First-principles data

| compound | system | functional | remark | result |
|---|---|---|---|---|
| isolated neutral K–Ca atom pair | lowest state found, referenced to the free atoms | scalar-relativistic r²SCAN | not checked against measurements | interaction energy (3 Å apart) 0.492 eV; interaction energy (3.25 Å apart) 0.198 eV; interaction energy (3.5 Å apart) -0.065 eV; interaction energy (3.75 Å apart) -0.209 eV |
| isolated neutral Co–Ni atom pair | lowest state found, referenced to the free atoms | scalar-relativistic Hartree-Fock | not checked against measurements | interaction energy (2 Å apart) 2.776 eV |
| an isolated pair of neutral Be and Sr atoms | lowest electronic state found, relative to the separate atoms | scalar-relativistic Hartree-Fock | not checked against measurements | interaction energy (2.4 Å apart) 1.179 eV; interaction energy (2.6 Å apart) 0.678 eV; interaction energy (2.8 Å apart) 0.453 eV; interaction energy (3 Å apart) 0.180 eV |
| isolated neutral C–Mn atom pair | lowest state found, referenced to the free atoms | scalar-relativistic LDA | not checked against measurements | interaction energy (0.35 Å apart) 877.3 eV; interaction energy (0.4 Å apart) 628.0 eV; interaction energy (0.45 Å apart) 459.0 eV; interaction energy (0.5 Å apart) 336.1 eV; interaction energy (0.6 Å apart) 178.0 eV; interaction energy (0.7 Å apart) 94.73 eV |
| an isolated pair of neutral Na and Ge atoms | lowest electronic state found, relative to the separate atoms | scalar-relativistic ωB97M-V | not checked against measurements | interaction energy (0.45 Å apart) 959.5 eV; interaction energy (0.5 Å apart) 707.5 eV; interaction energy (0.6 Å apart) 414.6 eV; interaction energy (0.7 Å apart) 252.4 eV; interaction energy (0.8 Å apart) 150.9 eV; interaction energy (0.9 Å apart) 91.18 eV |
| isolated neutral Be–N atom pair | lowest state found, referenced to the free atoms | scalar-relativistic Hartree-Fock | not checked against measurements | interaction energy (0.6 Å apart) 56.50 eV; interaction energy (0.7 Å apart) 37.27 eV; interaction energy (0.8 Å apart) 23.57 eV; interaction energy (0.9 Å apart) 13.48 eV; interaction energy (1 Å apart) 7.436 eV; interaction energy (1.1 Å apart) 4.067 eV |
| an isolated pair of neutral Fe and Ir atoms | lowest electronic state found, relative to the separate atoms | scalar-relativistic r²SCAN | not checked against measurements; lacks spin-orbit coupling, which matters here | interaction energy (1.6 Å apart) 2.645 eV; interaction energy (1.8 Å apart) -2.004 eV; interaction energy (2 Å apart) -3.298 eV |
| an isolated pair of neutral Si and Nb atoms | lowest electronic state found, relative to the separate atoms | scalar-relativistic r²SCAN | not checked against measurements | interaction energy (1.8 Å apart) -0.033 eV; interaction energy (2 Å apart) -2.151 eV |